DFT results

Within r2SCAN, orthorhombic Bi2 La3 S1 [Immm] is found to have an energy of formation of -1.62 eV/atom. Within r2SCAN, tetragonal Ag2 Au1 In1 [I4/mmm] is found to have an energy of formation of -0.12 eV/atom. Within HSE06, tetragonal Ir1 Ni2 Y3 [P4/mmm] is found to have an energy of formation of -0.57 eV/atom. Within r²SCAN+SOC, tetragonal Ge1 S1 Sc1 [P4/nmm] is found to have an energy of formation of -1.34 eV/atom. orthorhombic Bi1 F6 N1 O2 [Cmmm] was studied in LDA (remark: doubtful: it includes the strain energy of another functional's geometry), where its energy of formation equals -1.54 eV/atom. trigonal Al1 As1 Ga2 N2 [P3m1] was studied in PBEsol, where its energy of formation equals -0.38 eV/atom. Within PET-MAD-S 1.6 (machine-learned potential), orthorhombic Hf1 N4 Ti2 V1 [Pmm2] is found to have an energy of formation of -1.73 eV/atom. monoclinic C4 Mo1 Ti4 W1 [Pm] was studied in TM, where its energy of formation equals -0.71 eV/atom. Within PBEsol, tetragonal Ag1 Ga1 P1 Pd4 [P4/mmm] is found to have an energy of formation of -0.48 eV/atom. Ca2Zn2Sb2O [P63/mmc] was studied in r2SCAN, where its energy of formation equals -1.23 eV/atom. Within PBEsol, inverse perovskite lithium barium fluoride is found to have an energy of formation of -3.55 eV/atom. Within r²SCAN+SOC, Cu2Al2Se3S [C2] is found to have an energy of formation of -0.81 eV/atom. monoclinic Bi3 Ga3 In2 Sb2 [C2] was studied in PET-OMat-S (machine-learned potential), where its energy of formation equals -0.02 eV/atom. Al3PSb2 [P3m1] was studied in PET-OMAD-S (machine-learned potential), where its energy of formation equals -0.20 eV/atom. Within PBEsol, tetragonal Cu1 Mo1 Ti1 [P4/nmm] is found to have an energy of formation of -0.17 eV/atom. Within PBEsol, orthorhombic Ir1 Si2 Ti2 [Immm] is found to have an energy of formation of -0.87 eV/atom. trigonal Ge2 P2 Te5 [P3̄m1] was studied in r2SCAN (remark: doubtful: it includes the strain energy of another functional's geometry), where its energy of formation equals 0.12 eV/atom. Within AM05, RhCu2 [Fd-3m] (remark: doubtful: it includes the strain energy of another functional's geometry) is found to have an energy of formation of 0.14 eV/atom. Within rev-vdW-DF2, hexagonal Ge3 Si2 Sr3 Zn1 [P6̄2m] (remark: doubtful: it includes the strain energy of another functional's geometry) is found to have an energy of formation of -0.32 eV/atom. Ca3Sn2PbSe6 [C2/m] was studied in optB86b-vdW (remark: doubtful: it includes the strain energy of another functional's geometry), where its energy of formation equals -1.31 eV/atom. Within HSE06, tetragonal Co2 Mo2 Ni1 Pt1 [P4/mmm] is found to have an energy of formation of 0.45 eV/atom. Li2ZrF6 [P-31m] was studied in r2SCAN, where its energy of formation equals -3.73 eV/atom. Within PET-OMAD-S (machine-learned potential), Hg4S2SeTe [Cm] is found to have an energy of formation of -0.09 eV/atom. cubic Ag1 Cu4 Sr1 [F4̄3m] was studied in PBEsol, where its energy of formation equals -0.01 eV/atom. triclinic As2 Be1 Mg1 P2 Sn2 [P1] was studied in SevenNet-0 (machine-learned potential), where its energy of formation equals -0.25 eV/atom. tetragonal Cl4 Fr2 Sn1 [I4/mmm] was studied in HSE06, where its energy of formation equals -1.64 eV/atom. CaMgIn4O8 [Pm] was studied in r2SCAN, where its energy of formation equals -2.04 eV/atom. In3NP2 [P63mc] was studied in PET-MAD-S 1.6 (machine-learned potential), where its energy of formation equals -0.14 eV/atom. Ta2AlB [P63/mmc] was studied in N12, where its energy of formation equals -0.57 eV/atom. Within SCAN, tetragonal Li1 Rh2 Zr1 [P4/mmm] (remark: doubtful: it includes the strain energy of another functional's geometry) is found to have an energy of formation of -0.67 eV/atom. hexagonal Ba1 Cd1 Ge1 [P6₃/mmc] was studied in r2SCAN, where its energy of formation equals -0.58 eV/atom. hexagonal Ag4 Ca1 Ni1 [P6̄m2] was studied in optPBE-vdW, where its energy of formation equals -0.09 eV/atom.